First-principles data

Crystal & System & Method & Remark & Result \\
\hline
gaseous MoBr(CO)2 & name: bromodicarbonylmolybdenum & ωB97M-V//ωB97X-D3(BJ) & - & proportion of Mo 4d character in the extra electron's orbital in the optimised anion structure 54 %; proportion of O 2p character in the extra electron's orbital in the optimised anion structure 21 %; proportion of C 2p character in the extra electron's orbital in the optimised anion structure 18 %; proportion of Br 4p character in the extra electron's orbital in the optimised anion structure 5 %; root-mean-square orbital radius r$_{rms}$ of the excess electron (relaxed anion) 1.8 Å \\
ZrO$_{2}$ in the tetragonal P42/nmc structure with Gd replacing 6.25% of the cations, charge-balanced by vacancies on 1.56% of the O sites & lattice-matched to the polar phase's (111) plane under -1% biaxial strain, own minimum-energy orientation, cation disorder from a single Zr$_{30}$Gd$_{2}$O$_{63}$ SQS & r2SCAN+rVV10 & this method missed its lab check & total energy difference with respect to the Pca2_1 ferroelectric film -4.1 meV per formula unit \\
pyrrolidine adsorbed on bare Cu(111) & coverage 1.14 per nm², intact & vdW-DF2 & - & shortest bond length between an N atom of the adsorbate and an Cu atom of the surface 2.27 Å \\
clean Mo(110) & reaction MoCl5 → MoCl4* + Cl*, at a gas pressure of 10 Pa, in a 1.12 nm² simulation cell & transition-state theory on r2SCAN+rVV10 & this method missed its lab check on sticking probabilities; a lower, reacted state exists; an upper limit; no saddle was found & log10 of the site-normalised net rate (s⁻¹) at 150 °C, parallel reactions not considered 4.2; log10 of the site-normalised net rate (s⁻¹) at 250 °C, parallel reactions not considered 4.1; log10 of the site-normalised net rate (s⁻¹) at 350 °C, parallel reactions not considered 4.1; log10 of the site-normalised net rate (s⁻¹) at 450 °C, parallel reactions not considered 4.1 \\
gas-phase ion-pair dissociation e⁻ + FeCl$_{2}$(CO)$_{3}$ → FeCl(CO)$_{3}$⁺ + Cl⁻ + e⁻ & - & r2SCAN-D4//ωB97X-D3(BJ) & not checked against measurements; a ground state's spin is unsure & 0 K thermochemical limit for the reaction 6.93 eV \\
a 6-atom Ir cluster on bare ZrN(100) & lowest form found, unreacted with the surface & RPBE & the same calculation in r2SCAN+rVV10 missed its lab check; the program warned about an electronic state & binding energy per atom relative to isolated adatoms (positive = bound) 0.69 eV; E$_{detach}$ (one atom to an isolated adatom) 0.66 eV; ΔE per atom relative to bulk metal 1.01 eV; average binding energy per atom of the supported cluster, free-atom reference (positive = bound) 5.52 eV; energy to split into supported clusters of 4 and 2 atoms 0.81 eV; energy to split into supported clusters of 3 and 3 atoms 0.78 eV \\
W substituting for Si at the (211) twin boundary in C11b WSi2 & substituting on the most compressed Si site, one antisite atom per 0.85 nm² & r2SCAN meta-GGA & not checked against measurements & segregation energy from substitutional solution in the WSi$_{2}$ bulk (negative when the solute is bound) -1.95 eV \\
amorphous phase of In-Ga-Zn-O with 5:1:6 cation stoichiometry & O atom (of a hydroxyl; neighbours Zn at 2.05 Å (which has 4 O), In at 2.37 Å (5 O), In at 2.41 Å (6 O); H at 0.970 Å; 0.97 Å from the defect) at interstitial H (charge -1; as a hydroxyl; nearest metals Zn at 2.4 Å, Zn at 2.5 Å, In at 2.6 Å, In at 2.6 Å and In at 3.1 Å) & r2SCAN ΔSCF & a learned potential made the glass; it may ionize in a larger cell; metals trap two of the electrons, and in HSE06 such forms are almost never as stable as charge +1; includes a lasting rearrangement of the glass; without the cell's charged background, about 0.2 eV higher per unit of positive charge & oxygen 1s core-level binding energy minus its mean value in the film without defects 1.15 eV \\